DFT-LDA run on 2H-molybdenum(IV) telluride, Sb_Te defect, 1 of 16 replaced (remark: doubtful: it includes the strain energy of another functional's geometry) finished: substitution energy E_sub = 1.12 eV
DFT (PBE) run on NbWCN (space group P3m1), Hf substituting for W, 1 in 9 (remark: doubtful) finished: substitution energy E_sub = -2.15 eV
DFT (PBEsol) run on trigonal ISi₂Y₃ (space group P3̄m1), Sb_Si defect, 1 of 8 replaced finished: substitution energy E_sub = -1.04 eV
PET-OMat-S (machine-learned potential) run on monoclinic IrPt₃Si₄ (space group Pm), Zn_Si defect (site 4 of 4), 1 of 16 replaced finished: substitution energy E_sub = 0.55 eV
r2SCAN meta-GGA run on cubic C₄Ta₃Ti (space group Pm3̄m), P_C defect (next to 6 Ta), 1 of 16 replaced (remark: doubtful) finished: substitution energy E_sub = 2.54 eV
DFT (PBE) run on rhombohedral C₂SiW (space group R3m), Al_Si defect, 1 of 7 replaced (remark: doubtful: it includes the strain energy of another functional's geometry) finished: substitution energy E_sub = -0.04 eV
DFT (PBEsol) run on tetragonal CNTi₄ (space group I4̄m2), B_N defect, 1 of 5 replaced finished: substitution energy E_sub = 3.97 eV
PET-OMat-S (machine-learned potential) run on orthorhombic ordered Si₀.₅Ge₀.₅ (space group Amm2), Co_Si defect (next to 4 Ge), -1.2% equibiaxial strain in (100) ∥ cubic {110}, replacing 1 in every 16 finished: substitution energy E_sub = 1.78 eV
DFT (PBE) run on tetragonal zirconium oxide sulfide (space group P4/nmm), Lu_Zr defect, 1 of 8 replaced (remark: doubtful: it includes the strain energy of another functional's geometry) finished: substitution energy E_sub = 0.59 eV
DFT-LDA run on trigonal ordered Hf₀.₇₅Zr₀.₂₅Se₂ (space group P3̄m1), I_Se defect (site 3 of 4), 1 of 24 replaced (remark: doubtful: it includes the strain energy of another functional's geometry) finished: substitution energy E_sub = 0.02 eV
r2SCAN meta-GGA run on rhombohedral CHf₂N (space group R3̄m), S_N defect, 1 of 7 replaced (remark: doubtful) finished: substitution energy E_sub = 2.38 eV
PET-OMat-S (machine-learned potential) run on tetragonal AsInNi₆ (space group P4/mmm), Hg_In defect, 1 of 4 replaced finished: substitution energy E_sub = 1.11 eV
DFT (PBE) run on cubic trigermanium tetranitride (Ge₃N₄) (space group I4̄3d), Bi_Ge defect, 1 of 12 replaced finished: substitution energy E_sub = 3.79 eV
PBE+D3 run on InGaSeTe (space group R3m), Bi substituting for Te, 1 in 7 (remark: doubtful: it includes the strain energy of another functional's geometry) finished: substitution energy E_sub = 1.18 eV
DFT (PBE) run on Cd2Zn2Se3Te (space group Pmm2), P substituting for Se (site 2 of 2), 1 in 12 (remark: doubtful) finished: substitution energy E_sub = 1.70 eV
DFT (PBE) run on cubic ordered Mo₃Ga₀.₅Al₀.₅ (space group Pm3̄), Zn_Ga defect, 1 of 4 replaced (remark: doubtful: it includes the strain energy of another functional's geometry) finished: substitution energy E_sub = 0.73 eV
PBE+rVV10L run on tetragonal ordered CuIn₀.₅Ga₀.₅Se₂ (space group I4̄), Mg_Cu defect (site 1 of 2), 1 of 8 replaced (remark: doubtful: it includes the strain energy of another functional's geometry) finished: substitution energy E_sub = -0.94 eV
r2SCAN+D3(BJ)-ATM+SOC run on orthorhombic Mo₃S₈V (space group Pmm2), Re_Mo defect (site 1 of 3), 1 of 6 replaced (remark: doubtful: it includes the strain energy of another functional's geometry) finished: substitution energy E_sub = 1.43 eV
DFT (PBEsol) run on TiHfCN (space group R3m), Pb substituting for Hf, 1 in 7 finished: substitution energy E_sub = 8.30 eV
r2SCAN+rVV10 run on β-indium(II) selenide, Sn_In defect, 1 of 16 replaced finished: substitution energy E_sub = 1.49 eV
DFT (PBEsol) run on monoclinic ordered Ga₀.₅Al₁.₅O₃ (space group Cm), F_O defect (site 1 of 6), 1 of 18 replaced finished: substitution energy E_sub = 2.01 eV
DFT (PBEsol) run on trigonal AlGa₅N₃P₃ (space group P3m1), O_N defect (next to 4 Ga), 1 of 12 replaced (remark: doubtful) finished: substitution energy E_sub = -1.68 eV
DFT (PBE) run on β-GaInO₃, Zn_Ga defect, 1 of 6 replaced finished: substitution energy E_sub = 2.89 eV
DFT (PBE) run on Ge3Si2 (space group Cm), Sb substituting for Ge (site 6 of 6), 1 in 18 (remark: doubtful: it includes the strain energy of another functional's geometry) finished: substitution energy E_sub = 0.96 eV